DFT results

## ordered Cs$_{0.5}$Li$_{2.5}$Bi (P3m1, trigonal)
HSE03 results
atomic volume: 28.6 A^3/atom

## TiV$_{2}$CN$_{2}$ (I4mm, tetragonal)
r2SCAN results
enthalpy of formation: -1.24 eV per atom

## GaAlPSb (Pmm2), +1% biaxial strain in the (010) plane
r2SCAN results
remark: without LO-TO splitting
highest phonon wavenumber at q = 0 (without LO–TO splitting): 393 cm-1

## Sc$_{2}$InN$_{3}$ (Immm, orthorhombic), ε = +3% along [100], all other strain components zero
MS0 results
strain energy: 12.51 meV/atom
uniaxial stress (tension positive): 11.53 GPa